Calculated properties

According to mBEEF, a (101) slab of Ir₂Ni intermetallic in I4/mmm (10.4 Å thin film) (remark: doubtful: it includes the strain energy of another functional's geometry) has a γ_surf of 2.9 J/m^2. At the HSE06+D3(BJ) level, NbSe₇TeW₃ in P3m1 shows a mean density of states in a window of roughly ±0.4 eV centred on E_F of 0.208 states/eV per atom. At the PBEsol level, a (010) slab of yttrium scandium sulfide (YSc₅S₆) in C2/m (5.5 Å thin film) shows a workfunction of 3.0 eV. According to r2SCAN+rVV10, ScAuIn5 in P4/mmm has a mean density of states in a window of roughly ±0.4 eV centred on E_F of 0.413 states/eV per atom. At the PBEsol level, bismuth molybdenum oxide (Bi₆MoO₁₂) in R3̄ shows a Hill-averaged shear modulus G_H of 32.11 GPa, a Hill Young's modulus E_H of 86.34 GPa, an elastic stiffness coefficient c11 of 132.8 GPa and an elastic stiffness coefficient c12 of 69.94 GPa. At the r²SCAN level, a (010) slab of Mg₂Y₃Au₃Zn intermetallic in Amm2 (13.0 Å thin film) shows a calculated band gap E_g of 0.0 eV. At the BEEF-vdW level, a (010) slab of MgSc₆Cu₅ intermetallic in Cmmm (20.8 Å thin film) (remark: doubtful: it includes the strain energy of another functional's geometry) shows a γ_surf of 1.3 J/m^2. According to r²SCAN, Pd3Ni2 in C2/c has a net magnetization of 0.5 Bohr magnetons per atom. At the PBEsol level, an indium-on-tantalum substitution (3-fold site) in hexagonal perovskite Ba₅O₁₅Ta₄ (sublattice concentration 1/4) shows a total spin magnetic moment of the cell of 2 μB and a max. atomic spin moment m_s of 0.609 μB. At the r²SCAN level, a vanadium-on-titanium substitution in TiNi₇ intermetallic in Fm3̄m (sublattice concentration 1/4) shows an a-axis length of 7.042 angstrom, an average distance from the dopant site to its 12 nearest neighbors of 2.462 angstrom and a relative change in volume per atom of -0.597 %. According to r²SCAN, a neutral vacant copper site (next to 2 Au and 10 Cu) in AuCu₃ intermetallic in Pmmm (32-atom supercell) has a mean density of states in a window of roughly ±0.4 eV centred on E_F of 0.285 states/eV per atom. At the SOGGA level, Ga6As3P2Sb in Cm (remark: doubtful: it includes the strain energy of another functional's geometry) shows an enthalpy of formation of -0.1 eV atom⁻¹. At the PBEsol+SOC level, the (001) surface of UWC2 in Pnma (16.5 Å film) shows a mean density of states in a window of roughly ±0.2 eV centred on E_F of 1.212 states/eV per atom. According to r2SCAN+D4, a neutral Se-on-Zn antisite (site 5 of 5) in MgZn5S4Se2 in Cm (24-atom cell, from the pure elements) has a defect formation enthalpy ΔH_f of 4.2 eV. At the HSE06 level, the neutral hydrogen interstitial in yttrium palladium selenide (YPd₃Se₄) in Pm3̄n (32-atom simulation cell, with respect to the elemental phases) (remark: doubtful: it includes the strain energy of another functional's geometry) shows a defect formation enthalpy ΔH_f of 1.9 eV. According to PET-OMat-S (machine-learned potential), Sc₂Mn₃Al intermetallic in R3̄m has an enthalpy of formation of -0.3 eV atom⁻¹. At the r²SCAN level, Al substituting for Pb (site 1 of 2) in PbCdSe2 in C2/m (1 in 12) (remark: doubtful) shows a substitution energy E_sub of 0.5 eV. At the r²SCAN level, tantalum molybdenum silicide (Ta₃MoSi₂) in Fmm2 shows an enthalpy of formation of -0.5 eV atom⁻¹. According to r²SCAN, Ge₂Mg₂SSe₂Te₃ in Cm (remark: doubtful: the cell and its end members may not have kept one structure) has an energy of mixing ΔE_mix (reference states: Mg₂Ge₂Se₃Te₃ and Mg₂Ge₂S₃Te₃, both in space group Cm) of -4.752 meV atom⁻¹. According to r²SCAN, the (100) surface of Ir2CuO6 in P42/mnm (4.5 Å film) has a γ_surf of 1.7 J/m^2. According to PET-OMat-S (machine-learned potential), a neutral Au vacancy in Mg3AuN in Pm-3m (40-atom cell, from the pure elements) has a defect formation enthalpy ΔH_f of 1.9 eV. At the MVS level, RuAl₂ intermetallic in I4/mmm shows a median energy of optical transitions of 3.644 eV. According to LDA, Ta₂AuAl intermetallic in P4/mmm has a mean density of states in a window of roughly ±0.2 eV centred on E_F of 0.533 states/eV per atom and a mean Fermi speed of 4.138 10⁵ m/s. At the LDA level, a titanium-on-molybdenum substitution in hexagonal MoTe₂ (sublattice concentration 1/8) (remark: doubtful: it includes the strain energy of another functional's geometry) shows a substitution energy E_sub of -0.7 eV. According to r2SCAN+SOC, Pb2SSe in P4/nmm has an enthalpy of formation of -0.6 eV atom⁻¹. At the r2SCAN+rVV10 level, neutral antisite tin on the magnesium sublattice (site 1 of 2) in magnesium tin zinc oxide (Mg₂SnZnO₄) in Pm (32-atom simulation cell, with respect to the elemental phases) shows a defect formation enthalpy ΔH_f of 4.1 eV. At the r²SCAN level, a (101) slab of Zr₅Ag intermetallic in P4/mmm (6.1 Å thin film) shows a γ_surf of 1.8 J/m^2. According to r²SCAN, a (112̄0) slab of ZrNiCuAl intermetallic in P6̄m2 (10.3 Å thin film) has an average nearest-neighbor distance of 2.499 angstrom, a vertical distance between the film's topmost and bottommost nuclei of 8.349 angstrom and a shortest interatomic distance of 2.383 angstrom. According to HSE06, a (100) slab of Fe₇Co intermetallic in I4/mmm (7.9 Å thin film) (remark: doubtful: it includes the strain energy of another functional's geometry) has a γ_surf of 2.2 J/m^2. At the PBEsol level, a thin film exposing the (001) face of copper vanadium oxide (Cu₃V₂O₈) (ca. 12 Å thick, outermost oxygen exchanged for sulfur) shows a workfunction of 5.7 eV. At the PBEsol level, MgNa2SiSe4 in Fmm2 shows an a-axis length of 8.042 angstrom, a b of 8.045 angstrom, a c lattice constant of 13.48 angstrom, a ρ of 3.154 g/cm³, an average nearest-neighbor distance of 2.463 angstrom and a mean Mg–neighbor distance (4 nearest neighbors) of 2.611 angstrom. At the HSE12s level, HfTa4Si3 in I4/mcm shows a mean density of states in a window of roughly ±0.4 eV centred on E_F of 0.490 states/eV per atom.